{"formula": "UPa2Sb2N3", "sg": "P4/nmm, No. 129", "xc": "DFT-r2SCAN", "remark": "the magnetic order is undecided", "magnetization M [μ_B/atom]": 0.36}
{"formula": "CuLi3", "sg": "R-3m, No. 166", "xc": "DFT-r2SCAN", "magnetization M [μ_B/atom]": 0.00}
{"formula": "VSnRbSe4", "sg": "P21, No. 4", "xc": "r2SCAN+rVV10", "magnetization M [μ_B/atom]": 0.00}
{"formula": "TaSbO4", "sg": "C2/c, No. 15", "xc": "DFT-r2SCAN", "magnetization M [μ_B/atom]": 0.00}
{"formula": "Al15Lu17O48", "sg": "R-3, No. 148", "xc": "DFT-HSE06", "magnetization M [μ_B/atom]": 0.00}
{"formula": "Al2SrH8", "sg": "C2/m, No. 12", "xc": "DFT-HSE06", "magnetization M [μ_B/atom]": 0.00}
{"formula": "CrSrO2", "sg": "Cmcm, No. 63", "xc": "DFT-r2SCAN", "magnetization M [μ_B/atom]": 0.00}
{"formula": "Be2CaGeSi", "sg": "I4mm, No. 107", "xc": "DFT-PBE", "magnetization M [μ_B/atom]": 0.00}
{"formula": "CrTlCs2Se3", "sg": "C2/m, No. 12", "xc": "DFT-PBE", "magnetization M [μ_B/atom]": 0.00}
{"formula": "HfMnCo2", "sg": "Fm-3m", "xc": "DFT-r2SCAN", "magnetization M [μ_B/atom]": 1.28}
{"formula": "TcMoF6", "sg": "P4/mmm, No. 123", "xc": "r2SCAN+U", "magnetization M [μ_B/atom]": 0.00}
{"formula": "Rb2As3", "sg": "Fmmm", "xc": "HSEsol", "magnetization M [μ_B/atom]": 0.00}
{"formula": "TcCo4BaO7", "sg": "F-43m, No. 216", "xc": "r2SCAN+U", "magnetization M [μ_B/atom]": 0.00}
{"formula": "GaInLi2Te4", "sg": "I-4, No. 82", "xc": "r2SCAN+rVV10", "magnetization M [μ_B/atom]": 0.00}
{"formula": "Na3CdO5P", "sg": "Pna21, No. 33", "xc": "DFT-r2SCAN", "magnetization M [μ_B/atom]": 0.00}
{"formula": "Al3Cu4Ta6", "sg": "C2/m, No. 12", "xc": "DFT-PBE", "magnetization M [μ_B/atom]": 0.00}
{"formula": "chalcopyrite CdSiP2", "xc": "DFT-r2SCAN", "magnetization M [μ_B/atom]": 0.00}
{"formula": "LuSI", "sg": "P42/mmc, No. 131", "xc": "DFT-PBE", "magnetization M [μ_B/atom]": 0.00}
{"formula": "Cu2AgLiSe2", "sg": "P4/nmm, No. 129", "xc": "DFT-PBEsol", "magnetization M [μ_B/atom]": 0.00}
{"formula": "MnGd2O5", "sg": "C2/m, No. 12", "xc": "DFT-PBE", "magnetization M [μ_B/atom]": 0.00}
{"formula": "ReCsO4", "sg": "Pnma, No. 62", "xc": "DFT-r2SCAN", "magnetization M [μ_B/atom]": 0.00}
{"formula": "NiAgCs2F6", "sg": "Pmc21, No. 26", "xc": "r2SCAN+U", "magnetization M [μ_B/atom]": 0.00}
{"formula": "Fe3CuO6", "sg": "Cm, No. 8", "xc": "DFT-r2SCAN", "magnetization M [μ_B/atom]": 0.30}
{"formula": "TaGaCl6", "sg": "R3, No. 146", "xc": "r2SCAN+rVV10", "magnetization M [μ_B/atom]": 0.00}
{"formula": "CaRaCs2I6", "sg": "P21/c, No. 14", "xc": "r2SCAN+rVV10", "magnetization M [μ_B/atom]": 0.00}
{"formula": "K2MgCd3Bi4", "sg": "P-4m2", "xc": "DFT-r2SCAN", "magnetization M [μ_B/atom]": 0.00}
{"formula": "L12 GaNi3", "xc": "DFT (LDA)", "remark": "the magnetic order is undecided", "magnetization M [μ_B/atom]": 0.15, "experimental value": "GaNi3 (Pm-3m): saturation moment per atom 0.029 μB (doped with 0.1 at.% Fe; printed per Fe atom, magnetization)"}
{"formula": "K2Li4S3", "sg": "I4/mmm", "xc": "DFT-r2SCAN", "magnetization M [μ_B/atom]": 0.00}
{"formula": "Bi2TlBS5", "sg": "P21/m, No. 11", "xc": "r2SCAN+rVV10", "magnetization M [μ_B/atom]": 0.00}
{"formula": "HgK4P2", "sg": "R-3m, No. 166", "xc": "DFT-PBE", "magnetization M [μ_B/atom]": 0.00}
{"formula": "IrHf2Ge", "sg": "Cm, No. 8", "xc": "DFT-r2SCAN", "magnetization M [μ_B/atom]": 0.00}
{"formula": "SrV2Sb2", "sg": "I4/mmm", "xc": "DFT-r2SCAN", "magnetization M [μ_B/atom]": 0.00}